Sc4In2AlGaN8 [Fmm2] was studied in PBEsol, where its volume equals 11.0 Å³/atom. The (100) surface plane of YMnAs2 [No. 129] (d_slab = 5.8 Å) was studied in r2SCAN, where its magnetic moment equals 0.83 μB/atom. A 2D sheet of ordered In0.5Ga0.5S [No. 160] (number of layers: 1) was studied in rev-vdW-DF2, where its cleavage energy equals 0.27 J/m2. Within WC, the (11-20) surface of wurtzite GaP [P63mc] (3.8 Å film) is found to have an ionization potential of 5.83 eV. Experiment gives GaP (F-43m) an ionisation energy of 5.86 eV. Within HSE06@PBE, the (11-20) surface plane of ordered Mg0.5Cd0.5Te [No. 160] (d_slab = 6.9 Å) is found to have an electron affinity of 3.33 eV. Mo2RuIrO8 [No. 10] was studied in MACE-MPA-0 (machine-learned potential) (remark: doubtful: it relaxed to a cell whose proportions differ from the given one's by over 8%), where its shear modulus (Hill average) equals 70.23 GPa, its Young's modulus (Hill average) equals 190.4 GPa, its highest zone-centre vibration of the computed cell equals 525.0 cm⁻¹, its energy of mixing from Ru3IrO8 and Mo3IrO8 in the P2/m structure equals 51.19 meV/atom, its Poisson's ratio (Hill average) equals 0.356 and its longitudinal speed of sound in a polycrystal equals 6.542 km/s. Within PBEsol, ordered GaAs0.8Sb0.2 [No. 8] is found to have a lattice constant a of 13.47 Å, a lattice constant b of 4.073 Å, a lattice constant c of 9.954 Å, a density of 5.383 g/cm³, a mean distance to the nearest neighbour of 2.466 Å and a β of the conventional cell of 119.6 °. Within MACE-MPA-0 (machine-learned potential), Hg substituting for In in Sc3InN4 [I4/mmm] (1 in 4) is found to have a substitution energy of 2.60 eV. Within AM05, Li9Sb2As [Cmcm] is found to have a hole mass (harmonic mean over directions) of 0.446 m_e and an energy of mixing from Li3Sb and Li3As in the P63/mmc structure of 7.971 meV/atom. BaGa3Au2 [P-3m1] was studied in LDA (remark: doubtful: the cell and its end members may not have kept one structure), where its energy of mixing from BaGa5 and BaAu5 in the P6/mmm structure equals -154.5 meV/atom. The (11-20) surface plane of GaAlO3 [No. 161] (d_slab = 4.9 Å) was studied in PBE+D3(BJ) (remark: doubtful: it includes the strain energy of another functional's geometry), where its surface energy equals 1.97 J/m2. Within PBEsol, a Sn dopant on an In site (11-fold site) in Pd2In3 [No. 164] (1 of 18 replaced) (remark: doubtful) is found to have a density of states within about 0.4 eV of the Fermi level of 0.336 states/eV per atom. The (10-10) surface of wurtzite AlP [P63mc] (10.0 Å film) was studied in PBEsol+D3, where its electron affinity equals 4.01 eV. Within PBE+D3(BJ), a neutral In vacancy (next to 1 Ga and 3 Se) in In2Ga2S3Se [P3m1] (32-atom cell) is found to have a mean outward shift of the defect site's first shell of neighbours of 0.069 Å and a largest shift of a host atom of 1.254 Å. A sheet of 1T-HfSe2 [P-3m1] (2 layers) was studied in MS2, where its electron affinity equals 5.12 eV. Within LDA, a Pb dopant on a Ti site in Ti2CN [No. 166] (1 of 14 replaced) is found to have a density of states within about 0.4 eV of the Fermi level of 0.351 states/eV per atom. Within PBE, the (001) surface plane of MnP-type VAs (d_slab = 12.5 Å) is found to have a density of states within about 0.2 eV of the Fermi level of 0.850 states/eV per atom. Within PBEsol, a P dopant on a Se site in SnGeSSe [No. 160] (25% P-doped) is found to have a calculated gap between filled and empty levels of 0.000 eV. Within LDA, the (11-20) surface of In2GaAl2As5 [R3m] (4.1 Å film) is found to have an electron affinity of 3.77 eV. Within PBE, the (001) surface of BaAg2SnS4 [I222] (12.5 Å film) is found to have an electron affinity of 4.12 eV. Within LAK, a Pb dopant on a Nb site in ordered Ta0.5Nb0.5N [No. 51] (1 of 8 replaced) is found to have a density of states within about 0.4 eV of the Fermi level of 0.173 states/eV per atom. Hf4TiSnSi2O16 [No. 115] was studied in r2SCAN (remark: doubtful: it includes the strain energy of another functional's geometry), where its formation energy equals -3.27 eV/atom. GeBi2Se4 [R3m] was studied in rVV10 (remark: doubtful: the gap is so narrow that the bands may be inverted), where its hole mass (harmonic mean over directions) equals 0.560 m_e. The (110) surface plane of diamond cubic Sn (4.6 Å thick hydrogen-passivated film) was studied in PBEsol, where its electron affinity equals 3.56 eV. A neutral vacant Al site in A15 Nb3Al (32-atom supercell, Al-rich conditions) was studied in PET-OMat-S (machine-learned potential), where its formation energy equals 3.58 eV. Within PET-MAD-S 1.6 (machine-learned potential), Zr6CN5 [No. 12] is found to have a shear modulus (Hill average) of 143.1 GPa, a Young's modulus (Hill average) of 350.4 GPa, a highest zone-centre vibration of the computed cell of 572.6 cm⁻¹, a Poisson's ratio (Hill average) of 0.225, a longitudinal speed of sound in a polycrystal of 7.548 km/s and a transverse speed of sound in a polycrystal of 4.498 km/s. Within PBE, the (111) surface plane of Li2O [No. 225] (d_slab = 16.0 Å) is found to have a calculated smallest direct gap of 2.963 eV. Within PBEsol, a vanadium dopant on a Sn site in ordered Sn0.5Ge0.5O2 [No. 65] (1 of 4 replaced) is found to have a lattice constant a of 6.417 Å, a lattice constant b of 6.503 Å, a lattice constant c of 3.022 Å, a mean distance from the doped site to its 6 nearest neighbours of 1.944 Å and a change in volume per atom of -2.483 %. The (100) surface plane of Ga2AlAsSb2 [No. 44] (d_slab = 8.5 Å) was studied in PBE, where its ionization potential equals 4.64 eV. Within PBE, the (001) surface plane of karrooite (MgTi2O5) [No. 63] (d_slab = 15.2 Å) is found to have an electron affinity of 3.92 eV. Within r²SCAN+D3(BJ), a neutral vacant W site (site 3 of 4) in ordered WS1.75Te0.25 [No. 156] (periodic cell with 36 atoms) is found to have a mean outward shift of the defect site's first shell of neighbours of 0.069 Å and a largest shift of a host atom of 0.115 Å. Within PBEsol, a (001)-oriented film of MnS (~12 Å thick, outermost Mn replaced by Fe) is found to have a work function of 4.55 eV.